When Nb4W3Mo2 intermetallic in P-3m1 is calculated with SevenNet-l3i5 (machine-learned potential) (remark: without LO-TO splitting), the highest-frequency Γ mode without LO–TO splitting is 198 1/cm.
When Sc5TiIn6 in Immm is calculated with MACE-MPA-0 (machine-learned potential) (remark: without LO-TO splitting), the highest-frequency Γ mode without LO–TO splitting is 199 1/cm.
When the chromium nitride Cr8N in P4_2/mnm is calculated with SevenNet-l3i5 (machine-learned potential) (remark: without LO-TO splitting), the highest-frequency Γ mode without LO–TO splitting is 851 1/cm.
We ran PET-OMat-S+D3(BJ) (machine-learned potential) on the magnesium mercury zinc telluride MgHgZn2Te4 in P3m1 (remark: without LO-TO splitting) and found that its highest-frequency Γ mode without LO–TO splitting is 279 1/cm.
We ran PBEsol on Zr4NiBi2 intermetallic in I4/mcm (remark: without LO-TO splitting) and found that its highest-frequency Γ mode without LO–TO splitting is 274 1/cm.
We ran PBEsol on CoPt3Ni3 intermetallic in Imm2 (remark: without LO-TO splitting) and found that its highest-frequency Γ mode without LO–TO splitting is 265 1/cm.
When Rh4PtAl5 intermetallic in P4/mmm is calculated with PET-OMat-S (machine-learned potential) (remark: without LO-TO splitting), the highest-frequency Γ mode without LO–TO splitting is 387 1/cm.
We ran SevenNet-0 (machine-learned potential) on Bi3SbTe2 in C2/c (remark: doubtful: it relaxed to a cell whose proportions differ from the given one's by over 8%; without LO-TO splitting) and found that its highest-frequency Γ mode without LO–TO splitting is 103 1/cm.
When VNi8 intermetallic in I4/mmm is calculated with PBEsol (remark: without LO-TO splitting), the highest-frequency Γ mode without LO–TO splitting is 289 1/cm.
When WSb2S in C2/m is calculated with MACE-MPA-0 (machine-learned potential) (remark: without LO-TO splitting), the highest-frequency Γ mode without LO–TO splitting is 318 1/cm.
We ran PET-MAD-S 1.6 (machine-learned potential) on the calcium platinum gallium silicide CaPt2GaSi in P4/nmm (remark: without LO-TO splitting) and found that its highest-frequency Γ mode without LO–TO splitting is 365 1/cm.
When the ruthenium niobium oxide RuNbO4 in I4_1md is calculated with SevenNet-l3i5 (machine-learned potential) (remark: without LO-TO splitting), the highest-frequency Γ mode without LO–TO splitting is 742 1/cm.
When Mg3Hf2 in R-3m is calculated with PBEsol (remark: without LO-TO splitting), the highest-frequency Γ mode without LO–TO splitting is 250 1/cm.
When Sn2Se3 in Pnma is calculated with PBEsol (remark: without LO-TO splitting), the highest-frequency Γ mode without LO–TO splitting is 214 1/cm.
We ran PET-OMat-S (machine-learned potential) on Ta2PtAl3 intermetallic in P6_3/mmc (remark: without LO-TO splitting) and found that its highest-frequency Γ mode without LO–TO splitting is 528 1/cm.
When Mg2Cd2Se3Te in R3m is calculated with MACE-MPA-0+D3(BJ) (machine-learned potential) (remark: without LO-TO splitting), the highest-frequency Γ mode without LO–TO splitting is 298 1/cm.
When InSiS3 in C2/m is calculated with PET-OMat-S+D3(BJ) (machine-learned potential) (remark: without LO-TO splitting), the highest-frequency Γ mode without LO–TO splitting is 578 1/cm.
When the yttrium scandium indium nitride YScIn2N4 in I-4m2 is calculated with PBEsol (remark: without LO-TO splitting), the highest-frequency Γ mode without LO–TO splitting is 522 1/cm.
When YNi2Al2 intermetallic in I4/mmm is calculated with PBEsol (remark: without LO-TO splitting), the highest-frequency Γ mode without LO–TO splitting is 386 1/cm.
We ran PBEsol on Fe6Co2N in I4/mmm (remark: without LO-TO splitting) and found that its highest-frequency Γ mode without LO–TO splitting is 727 1/cm.
When La4YSn3 intermetallic in I4/mcm is calculated with PBEsol (remark: without LO-TO splitting), the highest-frequency Γ mode without LO–TO splitting is 183 1/cm.
We ran PET-OMat-S (machine-learned potential) on the lanthanum tin germanide La5Sn2Ge in Pbam (remark: without LO-TO splitting) and found that its highest-frequency Γ mode without LO–TO splitting is 165 1/cm.
We ran PBEsol on Sc5SnBi4 in I4/m (remark: without LO-TO splitting) and found that its highest-frequency Γ mode without LO–TO splitting is 205 1/cm.
When Mn3Pd7 in C2/m is calculated with PBEsol (remark: not the ground state; without LO-TO splitting), the highest-frequency Γ mode without LO–TO splitting is 232 1/cm.